Simulation summary

Bi1 Rh1 Se1 [P213, No. 198] (at 3 GPa) was studied in PBEsol, where its theoretical smallest direct gap equals 0.690 eV.
Within MS1, NaCl3 (sodium trichloride) [R-3m, No. 166] (+1% uniaxial strain along [1-100], other dimensions held) is found to have a theoretical smallest direct gap of 3.052 eV.
Within r²SCAN+rVV10, Cl2 Pt1 S1 [P-1, No. 2] (-1.2% biaxial strain in the (100) plane) is found to have a theoretical smallest direct gap of 2.109 eV.
P [R-3m] (-1.2% uniaxial strain along [0001]) was studied in HSE06+D3, where its theoretical smallest direct gap equals 4.040 eV, its energy relative to the unstrained cell equals 0.169 meV/atom and its uniaxial stress, positive in tension equals -0.141 GPa. Experiment gives unstrained P (black phosphorus, Cmce) a band gap of 0.3 eV (direct).
O12 Se3 W1 [C2, No. 5] was studied in HSE06, where its theoretical smallest direct gap equals 1.660 eV.
Within HSE06, Au2 Be1 Ge1 O4 [I-4, No. 82] (remark: doubtful) is found to have a theoretical smallest direct gap of 0.736 eV.
Within rVV10, C20H14F4O4 [P-1, No. 2] (at 1 GPa) is found to have a theoretical smallest direct gap of 2.310 eV.
C7H10Se5 [P1, No. 1] was studied in rVV10, where its theoretical smallest direct gap equals 1.420 eV.
Within HSE06+D3, Br4 Cl2 Lu1 Y1 [C2, No. 5] (+1.5% biaxial strain in the (001) plane) is found to have a theoretical smallest direct gap of 5.518 eV, an energy relative to the unstrained cell of 1.991 meV/atom and a mean in-plane stress, positive in tension of 0.570 GPa.
Within rMGGAC, Al2 Po1 Te2 [Imm2, No. 44] is found to have a theoretical smallest direct gap of 1.319 eV.
Cd1 Pb2 Sn1 Te4 [R3m, No. 160] (-1.5% uniaxial strain along [0001]) was studied in GW (G₀W₀@PBE), where its theoretical smallest direct gap equals 0.810 eV.
Pb3ZnS2Se2 [R3m] was studied in HSE06, where its theoretical smallest direct gap equals 0.751 eV.
Within DD-r²SCANH, C4H6N4O3S2 [P-1, No. 2] (-1.5% biaxial strain in the (100) plane, other dimensions held) is found to have a theoretical smallest direct gap of 6.128 eV.
C8H2F4O4 [C2/m, No. 12] (at 4.5 GPa) was studied in optB86b-vdW, where its theoretical smallest direct gap equals 4.066 eV.
Within HSE06, Mg3 Pb4 S3 Se4 [R3m, No. 160] (+3.38% shear strain between [11-20] and [0001]) is found to have a theoretical smallest direct gap of 1.379 eV.
B3 Ga4 N7 [R3m, No. 160] was studied in PBE0, where its theoretical smallest direct gap equals 4.795 eV.
Mg1 O8 Sb4 [P-1, No. 2] was studied in r²SCANh, where its theoretical smallest direct gap equals 2.977 eV and its median energy of the optical transitions equals 6.677 eV.
Al5BNP3As2 [Pm] (+2% biaxial strain in the (100) plane) was studied in r2SCAN, where its theoretical smallest direct gap equals 0.439 eV.
C7H7IN2O [P-1, No. 2] was studied in RS-DDH, where its theoretical smallest direct gap equals 4.112 eV.
Within PBE0@PBE, Al1 B5 N6 [P3m1, No. 156] (at 6 GPa) is found to have a theoretical smallest direct gap of 6.774 eV.
Within M05-2X, C7H5Br2NO2 [P-1] (+2% uniaxial strain along [010]) is found to have a theoretical smallest direct gap of 6.499 eV.
orthorhombic zinc silicon nitride (+3.6% shear strain between [100] and [010]) was studied in r2SCAN, where its theoretical smallest direct gap equals 4.118 eV.
Within DD-PBE0, Br4 Cs1 Li2 Rb1 [Imm2, No. 44] is found to have a theoretical smallest direct gap of 6.946 eV.
Within PBE0-1/3, Mg1 Pb2 S6 Zn3 [Pm, No. 6] (on the lattice of Cd2MgZn3S6) is found to have a theoretical smallest direct gap of 3.208 eV.